{"formula": "LuPtSn", "sg": "No. 189", "case": "(101̄0) facet, 19.1 Å thick layer", "xc": "vdW-DF2", "WF [eV]": 4.02}
{"formula": "YPdAl", "sg": "No. 62", "case": "(001) facet, 7.7 Å thick layer", "xc": "DFT-PBEsol", "WF [eV]": 3.32}
{"formula": "Y₃Au₂Ge₄", "sg": "No. 12", "case": "(110) facet, 8.0 Å thick layer", "xc": "DFT-PBEsol", "WF [eV]": 3.64}
{"formula": "MgScNi", "sg": "P4/mmm", "case": "(110) surface, 4.5 Å film", "xc": "DFT-PBEsol", "WF [eV]": 3.57}
{"formula": "dititanium carbide", "sg": "No. 164", "case": "(101̄0) facet, 10.5 Å thick layer", "xc": "DFT-PBEsol", "WF [eV]": 2.75}
{"formula": "Sc₄SbTe₃", "sg": "No. 139", "case": "(100) facet, 5.8 Å thick layer", "xc": "DFT-r2SCAN", "WF [eV]": 3.65}
{"formula": "Y₄ScAg₅", "sg": "No. 123", "case": "(110) facet, 9.9 Å thick layer", "xc": "DFT-r2SCAN", "WF [eV]": 3.34}
{"formula": "Ca3Mg2In2", "case": "(001) film, about 10 Å thick (on the ordered crystal's own axes), with Sr for the outermost Ca", "xc": "DFT-PBEsol", "WF [eV]": 2.39}
{"formula": "V5Ni", "sg": "Cmmm", "case": "(010) surface, 18.1 Å film", "xc": "DFT-PBEsol", "WF [eV]": 4.81}
{"formula": "Y5GeTe4", "sg": "I4/m", "case": "(001) surface, 6.0 Å film", "xc": "HSEsol", "WF [eV]": 3.32}
{"formula": "V₃Mo₂Cr₄", "sg": "No. 164", "case": "(101̄0) facet, 10.8 Å thick layer", "xc": "DFT-HSE06", "WF [eV]": 4.01}
{"formula": "Pd₂Au₃CuSn₆", "sg": "No. 164", "case": "(101̄0) facet, 7.2 Å thick layer", "xc": "DFT-HSE06", "WF [eV]": 4.19}
{"formula": "hafnium digermanide", "sg": "No. 180", "case": "(0001) facet, 11.6 Å thick layer", "xc": "HSEsol", "WF [eV]": 3.89}
{"formula": "SrPt₂As₂", "sg": "No. 14", "case": "(001) facet, 13.3 Å thick layer", "xc": "DFT-PBEsol", "WF [eV]": 3.99}
{"formula": "La₂YRhPd₂Sn₃", "sg": "No. 38", "case": "(010) facet, 19.6 Å thick layer", "xc": "r²SCAN+SOC", "WF [eV]": 2.62}
{"formula": "SrPd4Si4", "case": "(100) film, about 8 Å thick (on the ordered crystal's own axes), with Cu for the outermost Pd", "xc": "DFT-HSE06", "WF [eV]": 4.21}
{"formula": "Ag2CuAl2", "sg": "Imm2", "case": "(010) surface, 5.6 Å film", "xc": "DFT-r2SCAN", "WF [eV]": 4.22}
{"formula": "LaRhGe", "sg": "C2/m", "case": "(110) surface, 8.2 Å film", "xc": "DFT (LDA)", "WF [eV]": 4.20}
{"formula": "Pt₂CuIn₄", "sg": "No. 166", "case": "(112̄0) facet, 8.6 Å thick layer", "xc": "DFT-r2SCAN", "WF [eV]": 4.37}
{"formula": "Nb2TiC3", "sg": "C2/m", "case": "(010) surface, 9.3 Å film", "xc": "WC", "WF [eV]": 3.84}
{"formula": "ScZn₂", "sg": "No. 194", "case": "(101̄0) facet, 13.5 Å thick layer", "xc": "r²SCAN+rVV10", "WF [eV]": 3.51}
{"formula": "Mg₃Y₃Cu₂Ga", "sg": "No. 189", "case": "(101̄0) facet, 19.3 Å thick layer", "xc": "DFT-PBEsol", "WF [eV]": 3.24}
{"formula": "Pd₃In", "sg": "No. 221", "case": "(311) facet, 7.2 Å thick layer", "xc": "vdW-DF-C09", "WF [eV]": 4.58}
{"formula": "TiAl2", "sg": "I41/amd", "case": "(001) surface, 6.0 Å film", "xc": "DFT-r2SCAN", "WF [eV]": 4.34}